DFT results

When the aqueous-phase scission of the Si-C linkage by HF₂⁻ in the SiF₃-CH₃ cluster representing an organosilicate low-κ dielectric (no further explicit waters, etchant at 1 mol/L, associative path) is calculated with ωB97M-V/SMD//B3LYP-D4 (remark: this method missed its lab check; no saddle was found, so a constrained structure stands in for it; with so few waters the separated reactants lie too high, so the etchant seems too reactive), the electronic energy of the first transition state (Si-F bond formation) relative to the separated reactants is -10.0 kJ/mol.

When Si–Cl bond rupture by F⁻(aq) in the post-halogen-etch silicon model cluster Si(SiH₃)₃–Cl (6 added explicit waters, c(etchant) = 1 mol/L, along the associative path) is calculated with ωB97M-V/SMD//B3LYP-D4 (remark: this method missed its lab check; no saddle was found, so a constrained structure stands in for it), the electronic energy of the first transition state (Si-F bond formation) relative to the separated reactants is -32.9 kJ/mol and the electronic energy of the second transition state (Si–Cl bond breaking) with respect to the isolated reactants is -20.8 kJ/mol.

When Si–Si cleavage in SiH₃-SiH₃ (Si cluster model, etching species: NH₃, solvent: water) (3 extra explicit H2O, [etchant] = 1 M, direct route, no adduct) is calculated with ωB97M-V/SMD//B3LYP-D4 (remark: this method missed its lab check; no saddle was found, so a constrained structure stands in for it), the electronic energy of the first transition state relative to the separated reactants (Si-N forms and Si-Si breaks) is 103.5 kJ/mol.

When aqueous-phase hydrolytic cleavage of the Si–F bond of SiH₃-F with H₃O⁺ as the acid (3 added explicit waters, c(etchant) = 1 mol/L, along the associative path) is calculated with ωB97M-V/SMD//B3LYP-D4 (remark: this method missed its lab check; no saddle was found, so a constrained structure stands in for it; probably too high, as the hydronium must stay beside the bond), the electronic energy of the first transition state (Si-O bond formation) relative to the separated reactants is 0.0 kJ/mol.

When the aqueous Hf(OH)₂F-OHf(OH)₃ + H₂O₂ reaction (Hf–O cleaved, etchant O–O bond preserved, HfO₂ cluster model) (3 added explicit waters, c(etchant) = 1 mol/L, via initial addition of the new group to the metal) is calculated with ωB97M-V/SMD//B3LYP-D4 (remark: this method missed its lab check; no saddle was found, so a constrained structure stands in for it; includes the metal's uptake of water; the metal may hold too few waters; forms with a further bridge, which can be much lower, were left out), the electronic energy of the first transition state (Hf-O bond formation) relative to the separated reactants is -124.3 kJ/mol.

When the aqueous oxidation of the Si-Si bond of Si(OSiH3)2(SiH3)-SiH3 (a cluster model of silicon under its native oxide) by HO2⁻ (1 M etchant, +3 explicit H2O, multi-step oxidation) is calculated with ωB97M-V/SMD//B3LYP-D4 (remark: this method missed its lab check; no saddle was found, so a constrained structure stands in for it), the electronic energy of the first transition state (Si-O bond formation) relative to the separated reactants is -42.2 kJ/mol.

When the aqueous oxidation of the Ge-Ge bond of Ge(GeH3)(OH)2-GeH3 (a cluster model of germanium) by peracetic acid with HF (3 additional explicit water molecules, 1 M preassociated etchant, stepwise oxidation) is calculated with ωB97M-V/SMD//B3LYP-D4 (remark: this method missed its lab check; no saddle was found, so a constrained structure stands in for it), the electronic energy of the first transition state (Ge-O bond formation) relative to the separated reactants is 14.4 kJ/mol.

When Si–Ge bond oxidation in Si(GeH₃)(OH)₂-GeH₃ (SiGe model cluster) by aqueous ClO⁻ (1 M etchant, +3 explicit H2O, multi-step oxidation) is calculated with ωB97M-V/SMD//B3LYP-D4 (remark: this method missed its lab check; the vibrations don't confirm a saddle), the electronic energy of the first transition state (Si-O bond formation) relative to the separated reactants is -35.4 kJ/mol.

When the cleavage of the Si–Cl bond by water, assisted by NH₃, in the Si(SiH₃)₃–Cl cluster model of halogen-etched silicon in aqueous solution (3 added explicit waters, c(etchant) = 1 mol/L, along the associative path) is calculated with ωB97M-V/SMD//B3LYP-D4 (remark: this method missed its lab check; no saddle was found, so a constrained structure stands in for it), the electronic energy of the first transition state (Si-O bond formation) relative to the separated reactants is -30.4 kJ/mol.

When the aqueous cleavage of the Si-O bond of SiF3-OSO2OH (a cluster model of SiO2 in sulfuric acid) by HF2⁻ (3 added explicit waters, c(etchant) = 1 mol/L, along the associative path) is calculated with ωB97M-V/SMD//B3LYP-D4 (remark: this method missed its lab check; no saddle was found, so a constrained structure stands in for it), the electronic energy of the first transition state (Si-F bond formation) relative to the separated reactants is -124.3 kJ/mol.

We ran ωB97M-V/SMD//B3LYP-D4 on Ge–Si bond oxidation in Ge(OH)₂F-SiH₃ (SiGe cluster model) by aqueous H₂O₂ (1 M etchant, +3 explicit H2O, multi-step oxidation) (remark: this method missed its lab check; no saddle was found, so a constrained structure stands in for it) and found that its electronic energy of the first transition state (Si-O bond formation) relative to the separated reactants is -13.7 kJ/mol.

When Ge-H bond cleavage in Ge(GeH₃)₂(SiH₃)-H (SiGe cluster model) by aqueous OH⁻ (3 extra explicit H2O, [etchant] = 1 M, direct route, no adduct) is calculated with ωB97M-V/SMD//B3LYP-D4 (remark: this method missed its lab check; no saddle was found, so a constrained structure stands in for it), the electronic energy of the first transition state relative to the separated reactants (Ge-O forms and Ge-H breaks) is 71.0 kJ/mol.

When the aqueous cleavage of the Ge-Si bond of Ge(SiH3)2F-SiH3 (a cluster model of SiGe) by water (3 further explicit waters, in pure water, associative path) is calculated with ωB97M-V/SMD//B3LYP-D4 (remark: this method missed its lab check; no saddle was found, so a constrained structure stands in for it), the electronic energy of the first transition state (Ge-O bond formation) relative to the separated reactants is -13.5 kJ/mol.

We ran ωB97M-V/SMD//B3LYP-D4 on the aqueous cleavage of the Ge-Ge bond of GeH3-GeH3 (a cluster model of germanium) by F⁻ (3 further explicit waters, etchant at 1 mol/L, direct path with no adduct) (remark: this method missed its lab check; no saddle was found, so a constrained structure stands in for it) and found that its electronic energy of the first transition state relative to the separated reactants (Ge-F forms and Ge-Ge breaks) is 85.5 kJ/mol and its relative electronic energy of TS2 (Ge–O bond forming, separated reactants = 0) is 83.8 kJ/mol.

We ran ωB97M-V/SMD//B3LYP-D4 on Si-Si bond cleavage in Si(OH)₃-SiH₃ (a cluster model of silicon) by H₃PO₄ in aqueous solution (3 added explicit waters, c(etchant) = 1 mol/L, along the associative path) (remark: this method missed its lab check; the vibrations don't confirm a saddle) and found that its electronic energy of the first transition state (Si-O bond formation) relative to the separated reactants is -18.9 kJ/mol.

When HF₂⁻-induced rupture of the Ge–Ge bond in the model germanium cluster GeH₂(GeH₃)-GeH₃ in water with NH₄⁺ present (adduct-free direct pathway, 1 M etchant as a preformed complex, 3 added explicit waters) is calculated with ωB97M-V/SMD//B3LYP-D4 (remark: this method missed its lab check; no saddle was found, so a constrained structure stands in for it), the electronic energy of the first transition state relative to the separated reactants (Ge-F forms, Ge-Ge breaks and H transfer) is 108.2 kJ/mol and the relative electronic energy of TS2 (Ge–F bond forming, separated reactants = 0) is 112.0 kJ/mol.